Computed values

According to LAK, ZrCu3LiTe4 in No. 215 (+3.6% shear strain between [001] and [110]) has a 50th-percentile optical transition energy of 4.186 eV, an energy difference ΔE with respect to the unstrained lattice of 1.796 meV/atom and a tangential stress of 0.594 GPa. According to LDA, SiS2 in No. 140 has a 50th-percentile optical transition energy of 6.558 eV. At the r2SCAN level, WY6O12 in No. 148 (at 8 GPa) shows a 50th-percentile optical transition energy of 9.369 eV. At the HSE06+BSE level, MgPbSrH6 in No. 156 (+3.6% shear strain between [0001] and [1-100]) shows a 50th-percentile optical transition energy of 4.118 eV. At the mBJ level, YGeTaO6 in No. 149 (-1% biaxial strain in the (0001) plane) shows a 50th-percentile optical transition energy of 10.66 eV. At the r2SCAN level, SiGe in P-4m2 (+1.5% biaxial strain in the (100) plane, other dimensions held) shows a 50th-percentile optical transition energy of 3.860 eV, an energy difference ΔE with respect to the unstrained lattice of 5.874 meV/atom and an average in-plane stress (tensile positive) of 3.053 GPa. According to sX-LDA, Ag2MgGeSe4 in No. 42 has a 50th-percentile optical transition energy of 5.321 eV. According to r2SCAN, Zn3CdO4 in No. 166 (+1% biaxial strain in the (0001) plane) has a 50th-percentile optical transition energy of 7.528 eV, an energy difference ΔE with respect to the unstrained lattice of 2.086 meV/atom and an average in-plane stress (tensile positive) of 2.946 GPa. According to MS0, SnHgAg2S3Se in No. 8 (remark: doubtful: so small a gap may close between the k-points) has a 50th-percentile optical transition energy of 3.322 eV. According to EV93, Ba2BiTaO6 in R-3 (at 4 GPa) has a 50th-percentile optical transition energy of 7.012 eV. At the G0W0+BSE level, PbN3I in No. 11 shows a 50th-percentile optical transition energy of 4.979 eV. According to mTASK, B5AlN4P2 in R3 has a 50th-percentile optical transition energy of 8.460 eV. According to r2SCAN, CrMg3O6 in No. 146 has a 50th-percentile optical transition energy of 2.238 eV. According to r2SCAN+rVV10, SeO2 in P42/mbc (-3.6% uniaxial strain along [100]) has a 50th-percentile optical transition energy of 7.216 eV. According to TPSS, HgZnMg4As4 in No. 156 has a 50th-percentile optical transition energy of 2.900 eV. According to HSE06, LiBi2NbO6 in R3 (R3 order with 40% unlike pairs) (remark: doubtful: a label or description may not fit the structure that was computed) has a 50th-percentile optical transition energy of 6.823 eV. According to r2SCAN+D3(BJ), face-centered cubic Ar has a 50th-percentile optical transition energy of 15.97 eV. At the r2SCAN level, TaBiO4 in No. 52 shows a 50th-percentile optical transition energy of 6.643 eV. According to WC, BaNaP in No. 216 has a 50th-percentile optical transition energy of 3.489 eV. At the PBEsol level, Ca5B3O9F in No. 8 (+6.75% shear strain between [100] and [010]) shows a 50th-percentile optical transition energy of 10.14 eV, an energy difference ΔE with respect to the unstrained lattice of 7.382 meV/atom and a tangential stress of 2.814 GPa. According to r2SCAN+D3(BJ), TlGaCl6 in C2 has a 50th-percentile optical transition energy of 8.471 eV. At the HSE06 level, YbFCl in No. 129 (at 6 GPa) shows a 50th-percentile optical transition energy of 12.57 eV. At the r2SCAN level, TlAu2PO4 in I-42m (on the lattice of KAu2PO4) shows a 50th-percentile optical transition energy of 5.760 eV. According to rev-vdW-DF2, P in No. 205 has a 50th-percentile optical transition energy of 3.230 eV.